formula; case; method; remark; result
gaseous i-C3F7CN; name: heptafluoroisobutyronitrile; binary-encounter-Bethe (BEB) theory on Hartree-Fock orbitals with an ωB97M-V threshold; not checked against measurements; "electron-impact ionization rate coefficient (Maxwellian electrons, kT = 2 eV) 2.3e-17 m³/s; electron-impact ionization rate coefficient (Maxwellian electrons, kT = 3 eV) 3.8e-16 m³/s; electron-impact ionization rate coefficient (Maxwellian electrons, kT = 5 eV) 4.6e-15 m³/s; electron-impact ionization rate coefficient (Maxwellian electrons, kT = 10 eV) 4.2e-14 m³/s"
Sr4Ti3O10 in the Ruddlesden-Popper structure; cell relaxed at zero pressure; LDA; not checked against measurements; energy relative to 3 perovskite SrTiO3 + 1 rock-salt SrO -236.1 meV per formula unit
the Si adatom on Si-terminated CuAl2-type Ta2Si(211); top atoms shifted to the lowest form found in the cut's own cell; r2SCAN; "this method missed its lab check on pure metals' adatoms; this form of the face wouldn't be stable in equilibrium"; migration barrier (along [-111]) 1.08 eV
homogeneous gas-phase reaction in which Si(CH3)3(N(CH3)2) exchanges a ligand with BH3 to yield SiH(CH3)2(N(CH3)2) and BH2CH3; -; PW6B95-D3(BJ)//ωB97X-D3(BJ); not checked against measurements; reaction enthalpy at 298 K -12.2 kJ/mol